DFT results

LC-ωPBE-D3(BJ)/SMD//B3LYP-D4 with no outer waters run on aqueous half-reaction [Ni(OH)3(H2O)3] + H⁺ + e⁻ ⇌ [Ni(OH)2(H2O)4] (remark: the same calculation in ωB97M-V/SMD missed its lab check; the method's mean absolute error on like measurements is 0.44 V) finished: standard reduction potential vs SHE = 1.74 V
r2SCAN-D4/SMD//B3LYP-D4 with no outer waters and a literature proton hydration energy run on aqueous half-reaction [Ir(NH3)2(H2O)4]⁴⁺ + e⁻ ⇌ [Ir(NH3)2(H2O)4]³⁺ (remark: the same calculation in ωB97M-V/SMD missed its lab check; the method's mean absolute error on like measurements is 0.26 V) finished: standard reduction potential vs SHE = 2.66 V
PBE0-D3(BJ)/SMD//B3LYP-D4 with no outer waters and a literature proton hydration energy run on aqueous [CoCl2(H2O)4]⁺/[CoCl2(H2O)4] redox couple (remark: the same calculation in ωB97M-V/SMD missed its lab check; the method's mean absolute error on like measurements is 0.38 V; a closed shell was kept, though an open one is lower) finished: standard reduction potential vs SHE = 2.22 V
ωB97M-V/SMD//B3LYP-D4 with no outer waters run on aqueous half-reaction [RuF2(OH)2(H2O)2] + H⁺ + e⁻ ⇌ [RuF2(OH)(H2O)3] (remark: this method missed its lab check; the method's mean absolute error on like measurements is 0.49 V) finished: standard reduction potential vs SHE = 0.85 V
r2SCAN-D4/SMD//B3LYP-D4 with no outer waters and a literature proton hydration energy run on the aqueous half-reaction [MoO3(OH)]⁻ + 2 H2O + e⁻ ⇌ [MoO(OH)5]²⁻ (remark: the same calculation in ωB97M-V/SMD missed its lab check; the method's mean absolute error on like measurements is 0.26 V) finished: standard reduction potential vs SHE = -1.89 V
r2SCAN-D4/SMD//B3LYP-D4 with no outer waters and a literature proton hydration energy run on aqueous half-reaction [TiO(H2O)5]²⁺ + e⁻ ⇌ [Ti(OH)2(H2O)4]⁺ (remark: the same calculation in ωB97M-V/SMD missed its lab check; the method's mean absolute error on like measurements is 0.26 V) finished: standard reduction potential vs SHE = -0.34 V
ωB97M-V/SMD//B3LYP-D4 with no outer waters run on aqueous half-reaction [SnF2(OH)4]²⁻ + 2 H⁺ + 2 e⁻ ⇌ [SnF2(OH)2]²⁻ + 2 H2O (remark: this method missed its lab check; the method's mean absolute error on like measurements is 0.49 V) finished: standard reduction potential vs SHE = -0.09 V
ωB97M-V/C-PCM//B3LYP-D4 with no outer waters and a literature proton hydration energy run on 2-electron reduction of [SnCl3(H2O)3]⁺ to [SnCl3]⁻ and 3 H2O in aqueous solution (remark: the same calculation in ωB97M-V/SMD missed its lab check) finished: standard reduction potential vs SHE = 0.89 V